Relaxed structures from a DFT study of S on Zn's site in ZnS (F-43m)

They can include metastable forms, forms that only their symmetry keeps from distorting, and reference structures, such as a clean host or a free molecule. Many lattices were held, and may come from another functional. Learned potentials proposed many of the starting structures, and made any amorphous part.

A supercell with the defect (33 S and 31 Zn atoms), relaxed in r2SCAN:
64
Lattice="0 10.7803 0 -10.7803 0 0 0 0 10.7803" pbc="T T T"
Zn -10.761 -0.001 0.01
Zn -2.648 2.63 0.022
Zn -0.003 5.386 0.007
Zn -5.391 10.762 0.008
S -4.932 4.926 0.466
S -9.407 1.38 1.343
S -9.435 6.759 1.328
S -6.766 9.441 1.337
S -4.034 1.323 1.358
S -6.698 3.982 1.412
S -1.354 4.046 1.352
S -1.336 9.437 1.351
S -3.964 6.854 1.541
Zn -8.09 0.002 2.695
Zn -10.777 2.703 2.692
Zn -8.102 5.475 2.702
Zn -10.778 8.084 2.699
Zn -5.452 8.164 2.748
Zn -2.683 10.77 2.708
Zn -5.338 2.618 2.78
Zn -2.649 5.38 2.768
S -1.336 1.357 4.04
S -9.405 4.053 4.014
S -9.437 9.444 4.037
S -6.747 1.326 4.069
S -4.034 4.04 4.073
S -1.313 6.748 4.078
S -6.739 6.752 4.066
S -4.031 9.448 4.066
Zn -8.09 2.7 5.392
Zn -2.683 2.688 5.406
Zn -10.76 5.384 5.395
Zn -5.391 5.387 5.418
Zn -8.108 8.099 5.411
Zn -2.699 8.075 5.411
Zn -5.389 10.77 5.408
Zn -0.004 10.778 5.395
S -4.032 1.333 6.731
S -9.437 1.357 6.73
S -1.336 4.045 6.74
S -6.768 4.058 6.736
S -9.459 6.75 6.729
S -6.747 9.449 6.728
S -1.354 9.438 6.739
S -4.057 6.749 6.753
Zn -5.455 2.648 8.015
Zn -10.778 2.694 8.09
Zn -2.707 5.398 8.075
Zn -8.075 5.472 8.104
Zn -5.469 8.061 8.118
Zn -0.02 8.083 8.091
Zn -8.11 10.765 8.076
Zn -2.699 10.768 8.102
S -3.966 3.855 9.327
S -6.742 1.329 9.424
S -1.314 1.32 9.43
S -9.435 4.067 9.416
S -1.371 6.73 9.446
S -6.776 6.762 9.416
S -9.46 9.446 9.425
S -4.057 9.426 9.428
Zn -8.105 2.693 10.703
Zn -8.075 8.073 10.706
Zn -2.707 8.102 10.777

A supercell with the defect (33 S and 31 Zn atoms), relaxed in PBEsol:
64
Lattice="0 10.7803 0 -10.7803 0 0 0 0 10.7803" pbc="T T T"
Zn -2.632 2.632 0.035
Zn -10.769 5.389 0.008
Zn -10.77 10.77 0.012
Zn -5.389 10.77 0.008
S -4.932 4.933 0.462
S -9.432 6.759 1.333
S -6.759 9.432 1.333
S -9.428 1.349 1.355
S -4.038 1.332 1.358
S -1.331 4.038 1.358
S -1.349 9.428 1.354
S -6.799 3.931 1.463
S -3.932 6.797 1.462
Zn -10.77 2.691 2.707
Zn -8.122 5.439 2.711
Zn -10.775 8.08 2.697
Zn -5.439 8.121 2.71
Zn -8.08 10.775 2.697
Zn -2.691 10.77 2.706
Zn -5.362 2.633 2.763
Zn -2.633 5.361 2.763
S -1.35 1.349 4.048
S -9.428 4.042 4.048
S -9.441 9.441 4.038
S -4.043 9.427 4.047
S -6.745 1.32 4.076
S -4.038 4.038 4.064
S -6.742 6.741 4.053
S -1.32 6.745 4.076
Zn -0.002 0.002 5.395
Zn -8.08 2.699 5.401
Zn -2.692 2.691 5.406
Zn -10.77 5.385 5.406
Zn -5.389 5.389 5.407
Zn -8.1 8.1 5.396
Zn -2.699 8.08 5.401
Zn -5.385 10.77 5.406
S -4.043 1.349 6.749
S -9.441 1.358 6.736
S -1.349 4.042 6.749
S -6.758 4.063 6.744
S -9.453 6.751 6.723
S -4.063 6.759 6.744
S -1.358 9.441 6.736
S -6.751 9.453 6.724
Zn -8.1 0 8.077
Zn -10.776 2.699 8.096
Zn -5.44 2.685 8.055
Zn -2.685 5.441 8.054
Zn -8.072 5.475 8.104
Zn -5.475 8.072 8.104
Zn 0.001 8.1 8.077
Zn -2.699 10.776 8.096
S -6.742 1.343 9.435
S -1.319 1.319 9.431
S -3.932 3.934 9.38
S -9.432 4.064 9.418
S -1.343 6.742 9.435
S -6.763 6.763 9.412
S -4.064 9.432 9.417
S -9.452 9.453 9.426
Zn -8.123 2.685 10.737
Zn -8.071 8.071 10.7
Zn -2.685 8.123 10.736

A supercell with the defect (33 S and 31 Zn atoms), relaxed in RPBE:
64
Lattice="0 10.7803 0 -10.7803 0 0 0 0 10.7803" pbc="T T T"
Zn -2.631 2.631 0.033
Zn -10.771 5.389 0.008
Zn -10.766 10.766 0.016
Zn -5.389 10.771 0.008
S -4.927 4.928 0.467
S -9.433 6.763 1.329
S -6.763 9.433 1.329
S -4.039 1.332 1.357
S -9.426 1.352 1.352
S -1.332 4.039 1.357
S -1.353 9.426 1.352
S -6.799 3.939 1.456
S -3.939 6.797 1.455
Zn -10.771 2.691 2.706
Zn -8.122 5.445 2.704
Zn -10.778 8.082 2.695
Zn -5.446 8.121 2.703
Zn -8.082 10.778 2.696
Zn -2.692 10.771 2.706
Zn -5.365 2.631 2.765
Zn -2.631 5.364 2.765
S -1.35 1.35 4.047
S -9.426 4.045 4.044
S -9.441 9.441 4.037
S -4.045 9.425 4.043
S -6.746 1.316 4.08
S -4.039 4.039 4.064
S -6.741 6.741 4.05
S -1.316 6.746 4.08
Zn -0.002 0.001 5.395
Zn -8.081 2.701 5.399
Zn -2.692 2.692 5.406
Zn -10.766 5.381 5.411
Zn -5.389 5.389 5.406
Zn -8.099 8.099 5.395
Zn -2.701 8.082 5.399
Zn -5.38 10.766 5.411
S -9.441 1.359 6.736
S -6.762 4.067 6.743
S -9.447 6.75 6.729
S -4.068 6.762 6.743
S -6.751 9.447 6.729
S -1.359 9.441 6.736
S -4.045 1.353 6.751
S -1.353 4.044 6.751
Zn -8.099 0.001 8.077
Zn -10.778 2.701 8.095
Zn -5.446 2.692 8.055
Zn -2.691 5.447 8.054
Zn -8.061 5.482 8.115
Zn -5.482 8.061 8.115
Zn 0 8.099 8.077
Zn -2.701 10.778 8.095
S -6.741 1.345 9.436
S -1.316 1.316 9.431
S -3.94 3.941 9.38
S -9.434 4.068 9.414
S -6.73 6.73 9.446
S -1.345 6.741 9.436
S -9.447 9.448 9.426
S -4.068 9.434 9.414
Zn -8.123 2.692 10.731
Zn -8.061 8.061 10.694
Zn -2.691 8.123 10.73
